Calculated properties

reaction CoCp(CO)2(g) + 6 H2O2(g) → Co(s) + 7 CO2(g) + 17/2 H2(g) by RPBE//rev-vdW-DF2 (remark: this method missed its lab check, putting depositions too far uphill) => electronic reaction energy -17.27 eV, reaction free energy with each gas at 1 bar (200 °C) -23.41 eV, reaction free energy with each gas at 1 bar (300 °C) -24.36 eV, reaction free energy with each gas at 1 bar (400 °C) -25.33 eV
F at an interstitial site in amorphous In-Ga-Zn oxide (In:Ga:Zn = 2:1:3 at. ratio), at a site where it rests at charge -1 as a fluoride ion, with F bonded to Zn at 2.09 Å, In at 2.27 Å, In at 2.37 Å, Fermi level at the conduction band minimum, against ½F2 by HSE06 (relaxed in HSE06) (remark: a learned potential made the glass; not checked against measurements; one site in one model) => formation energy (charge -1) -3.23 eV
gallium(III) phosphide, (Te_P–V_Ga) defect complex, charge +1, spin 3/2, about C3v symmetry, nucleus: Ga with 4 P at 2.35 to 2.37 Å, 2.36 Å from the atom with the most spin, mean of 3 alike by DD-PBE0 on HSE06 geometries (remark: the ground state is unsure) => net spin on the atom (in its Voronoi cell) 0.016 electrons
bare (110) facet of In0.5Ga0.5As, etch step (*As)2(*AsBr)InBr → the surface without it + InBr(g) (InBr leaving; once the site has reacted with 1 Br2), 1.46 nm² cell by rev-vdW-DF2//r²SCAN+rVV10 (remark: not checked against measurements; it's only for a move to another site; the alloy is an ordered stand-in; the saddle may be that of another motion) => activation barrier 1.66 eV, reverse barrier (from the adsorbed products) 0.64 eV, overall barrier (largest rise from any state to a later one, desorption included) 1.95 eV
tetragonal ordered In0.5Al0.5P in P-4m2, Pd_Al by DFT-HSE06 => emission width at 300 K (electron capture at charge 0) 0.25 eV
tetragonal Al3 Os2 in I4/mmm, isolated 2.83 nm thick (001) slab, 20 atomic layers, both faces Al-terminated and cut 1.26 Å above the next Os layer, 300 K, current along [110] by RPBE on rescaled r²SCAN geometries (remark: not checked against measurements) => ballistic conductance per width 19.4 G₀/nm, ballistic conductance per cross-sectional area 0.524 ×10¹⁵ S/m², ratio to the bulk's ballistic conductance per area 0.941, ratio to the bulk's conductivity (at the same constant relaxation time) 1.01
bare Mo(110), ordered monolayer of the alcohol C10H5F17O (R-OH → RO* + ½ H2, R = 1H,1H,2H,2H-perfluorodecyl), 3.58 molecules per nm², 1 per cell by BEEF-vdW on rev-vdW-DF2 geometries (remark: not checked against measurements) => reaction energy per molecule (from the uncoated surface and the gas, negative if favourable) -2.26 eV, work function of the uncoated surface 4.79 eV
amorphous In-Ga oxide (In:Ga = 1:2), O atom (bonded to 2 In and 1 Ga at 1.99 to 2.14 Å), defect-free, quenched sample 3 by HSE06 on r²SCAN geometries (remark: such values missed their lab check; a learned potential made the glass) => quadrupole coupling C_Q of ¹⁷O 6.18 MHz
monoclinic indium gallium zinc oxide in P2/m, (Al_Ga–F_i) defect complex, with its cations ordered, net spin 1 μB at charge 0 and 0 μB at charge -1 by DFT-HSE06 => mass-weighted displacement ΔQ between the charge states (0/-1) 4.43 amu^½ Å, largest displacement of an atom between the charge states (0/-1) 0.47 Å
rhombohedral lanthanum aluminum oxide in R-3c, (Mg_Al–V_Al) defect complex, charge -2 by DFT-r2SCAN => Bader charge of O (one atom 1.0 Å from the defect's centre) -0.71 e, Bader charge of O (mean over 2 atoms 2.5 Å from the defect's centre, the lower in value of 2 sorts there) -1.52 e, Bader charge of O (one atom 2.5 Å from the defect's centre, the higher in value of 2 sorts there) -0.82 e, Bader charge of La (one atom 2.6 Å from the defect's centre) 2.14 e, Bader charge of O (one atom 2.7 Å from the defect's centre, the lower in value of 2 sorts there) -1.53 e, Bader charge of O (mean over 2 atoms 2.7 Å from the defect's centre, the higher in value of 2 sorts there) -1.46 e
hydroxylated wurtzite ZnO(0001) (5.6 bridging OH/nm²), surface Zn atom (bonded to 4 O; 1.3 Å below the adsorbate-free surface's top heavy atom; Zn-O 1.96 to 2.02 Å; one of 2 alike) beside the adsorbed product of the step O-H* + O-GaMe2* → (O)2GaMe* + CH4 (earlier: GaMe3 binds at O-H and loses Me as CH4), coverage 0.92 per nm² by r²SCAN ΔSCF on r²SCAN+rVV10 geometries (remark: its lab check passed, but had no case like this; the slab has an unscreened polarization field; the product may have lower forms) => final-state (screening) part of the Zn 2p3/2 shift (relative to the substrate's own line) 0.16 eV
YAG (Y3Al5O12) in Ia-3d, Au on Al's site, on the 24d site with 4 O neighbours at a mean 1.77 Å by DFT-r2SCAN => Bader charge of the Au atom (defect charge +3) 1.49 e, Bader charge of the Au atom (defect charge +2) 1.33 e, Bader charge of the Au atom (defect charge +1) 1.23 e, Bader charge of the Au atom (defect charge 0) 1.11 e, Bader charge of the Au atom (defect charge -1) 0.73 e, Bader charge of the Au atom (defect charge -2) 0.36 e